Computed values

Formula, Space group, Method, Result
monoclinic TlMg2InCl6, "C2/c, No. 15", r2SCAN+rVV10, mean Bader charge on thallium atoms 0.76 e; mean Bader charge on magnesium atoms 1.73 e; mean Bader charge on indium atoms 0.80 e; mean Bader charge on chlorine atoms -0.84 e
orthorhombic V2WCr, "Immm, No. 71", r2SCAN meta-GGA, mean Bader charge on vanadium atoms 0.52 e; mean Bader charge on tungsten atoms -0.90 e; mean Bader charge on chromium atoms -0.14 e
monoclinic TiMoS3, "P21/m, No. 11", r2SCAN meta-GGA, mean Bader charge on titanium atoms 1.69 e; mean Bader charge on molybdenum atoms 1.22 e; mean Bader charge on sulfur atoms -0.97 e
rhombohedral Li8InO6, "R-3, No. 148", r2SCAN meta-GGA, mean Bader charge on lithium atoms 0.88 e; mean Bader charge on indium atoms 1.88 e; mean Bader charge on oxygen atoms -1.49 e
orthorhombic ScBeB4, "Pbam, No. 55", r2SCAN meta-GGA, mean Bader charge on scandium atoms 1.68 e; mean Bader charge on beryllium atoms 1.63 e; mean Bader charge on boron atoms -0.83 e
tetragonal SrMgZn, "P4/nmm, No. 129", r2SCAN meta-GGA, mean Bader charge on strontium atoms 1.25 e; mean Bader charge on magnesium atoms 1.10 e; mean Bader charge on zinc atoms -2.35 e
Ti2Co2Ga, P4/mbm, r2SCAN meta-GGA, mean Bader charge on titanium atoms 1.33 e; mean Bader charge on cobalt atoms -1.14 e; mean Bader charge on gallium atoms -0.39 e
Fr2NiCl5, P4/mmm, r2SCAN+U+rVV10, mean Bader charge on francium atoms 0.89 e; mean Bader charge on nickel atoms 1.17 e; mean Bader charge on chlorine atoms -0.59 e
Hf2Pt2GaSb, I-42d, r2SCAN meta-GGA, mean Bader charge on hafnium atoms 1.83 e; mean Bader charge on platinum atoms -1.90 e; mean Bader charge on gallium atoms 0.20 e; mean Bader charge on antimony atoms -0.07 e
triclinic C10H17Cl3CuN4O, "P-1, No. 2", r2SCAN+rVV10, mean Bader charge on nitrogen atoms -0.84 e; mean Bader charge on hydrogen atoms 0.21 e; mean Bader charge on copper atoms 1.03 e; mean Bader charge on carbon atoms 0.20 e; mean Bader charge on oxygen atoms -1.23 e; mean Bader charge on chlorine atoms -0.65 e
Yb(IO3)3·2H2O, P-1, r2SCAN+rVV10, mean Bader charge on ytterbium atoms 2.28 e; mean Bader charge on hydrogen atoms 0.63 e; mean Bader charge on iodine atoms 2.72 e; mean Bader charge on oxygen atoms -1.18 e
Th2IrBr2, R-3m, r2SCAN+rVV10, mean Bader charge on thorium atoms 1.88 e; mean Bader charge on iridium atoms -2.33 e; mean Bader charge on bromine atoms -0.72 e
triclinic C12H10N2O7S2Zn2, "P-1, No. 2", r2SCAN+rVV10, mean Bader charge on nitrogen atoms -1.35 e; mean Bader charge on hydrogen atoms 0.22 e; mean Bader charge on zinc atoms 1.38 e; mean Bader charge on carbon atoms 0.17 e; mean Bader charge on oxygen atoms -1.35 e; mean Bader charge on sulfur atoms 2.60 e
La2AuGa3Al4, P-4m2, r2SCAN meta-GGA, mean Bader charge on lanthanum atoms 1.43 e; mean Bader charge on gold atoms -2.23 e; mean Bader charge on gallium atoms -1.73 e; mean Bader charge on aluminum atoms 1.14 e
rhombohedral Li3Tl(NO3)4, "R32, No. 155", r2SCAN meta-GGA, mean Bader charge on lithium atoms 0.93 e; mean Bader charge on thallium atoms 0.89 e; mean Bader charge on nitrogen atoms 0.90 e; mean Bader charge on oxygen atoms -0.61 e
orthorhombic AgAu3Si, "Amm2, No. 38", r2SCAN meta-GGA, mean Bader charge on silver atoms 0.23 e; mean Bader charge on gold atoms -0.45 e; mean Bader charge on silicon atoms 1.11 e